Calculated properties

- tetragonal SnO₂ (P42/mnm) with 4.17% of the Sn atoms replaced by Mo (1.1×10²¹ cm⁻³), periodically doped with neutral impurities, r2SCAN cell parameters from before doping, excluding SOC: TASK on r2SCAN geometries (remark: not checked against measurements) theoretical mean energy of the second-lowest majority-spin impurity band in the gap (above the valence band edge) 2.53 eV, theoretical bottom of the second-lowest majority-spin impurity band in the gap (above the valence band edge) 2.50 eV, theoretical top of the second-lowest majority-spin impurity band in the gap (above the valence band edge) 2.55 eV, filling of the second-lowest majority-spin impurity band in the gap 100 %, share on Mo of the second-lowest majority-spin impurity band in the gap 72 %, 2nd-lowest majority-spin in-gap IB weight on Mo's neighbors 19 %